Calculated properties

formula; space group; case; method; remark; result
MoSi4TiW2; Pmm2; In_{Si} center (next to 4 Mo, 6 Si and 2 W), 1 in 16; r2SCAN meta-GGA; -; density of states within about 0.4 eV of the Fermi level 0.475 states/eV per atom
CrS6Sb2; P-1; Se_{S} center (next to 1 Cr and 2 Sb), 1 in 24; rVV10; -; "density of states within about 0.4 eV of the Fermi level 0.354 states/eV per atom; net spin moment of the cell 9.005 μB; largest spin moment on one atom 2.483 μB"
Fe4Ge2Sc3Si2; Immm; neutral V_{Sc} center (6-fold site), 33-atom cell; r2SCAN meta-GGA; not the ground state; "density of states within about 0.4 eV of the Fermi level 0.575 states/eV per atom; spin polarisation near the Fermi level -30.77 %; net spin moment of the cell 26.99 μB; largest spin moment on one atom 2.477 μB"
CNNbTi; I4_1md; Sb_{Nb} center, 1 in 8; HISS; -; density of states within about 0.4 eV of the Fermi level 0.232 states/eV per atom
Al4La2MgZn3; P-4m2; neutral Mg_{La} center, 30-atom cell; DFT (PBEsol); -; density of states within about 0.4 eV of the Fermi level 0.368 states/eV per atom
GePdPtSi3V6; Pm; -; r2SCAN meta-GGA; -; "density of states within about 0.4 eV of the Fermi level 0.658 states/eV per atom; energy of mixing from PtPdV6Si4 and PtPdV6Ge4 in the Pm structure 4.758 meV/atom"
Al5NbTi4; Cm; Cd_{Al} center (next to 6 Al, 2 Nb and 4 Ti), 1 in 15; HSE06 hybrid DFT; -; density of states within about 0.4 eV of the Fermi level 0.507 states/eV per atom
RuSiZr; P2_1/m; -; r2SCAN meta-GGA; -; density of states within about 0.4 eV of the Fermi level 0.485 states/eV per atom